First-principles data

DFT-r2SCAN gives P at the symmetric tilt GB in hcp Ru with boundary plane (112̄2) and tilt axis [11̄00] (substituting for Ru, 4.23 solute atoms per nm²) a d_min(P-Ru) of 2.42 Å, a q_Bader(P solute) of -0.32 e and an increase in normal expansion over the pure, solute-free grain boundary of -0.08 Å.
DFT-r2SCAN gives Σ3 (112)[11̄0] symmetric tilt grain boundary of CsCl-structured RuAl with substitutional P on Ru sites (2.29 solute atoms per nm²) (remark: the solute changed the boundary's structure) a d_min(P-Ru) of 2.37 Å, a d_min(P-Al) of 2.48 Å, a q_Bader(P solute) of -1.09 e and an increase in normal expansion over the pure, solute-free grain boundary of -0.02 Å.